{"formula": "tungsten ditelluride", "sg": "R-3m, no. 166", "case": "compare: structure", "xc": "PBEsol against the same structure", "PBEsol energy relative to the lower-energy structure in its trial report [meV per atom]": 25}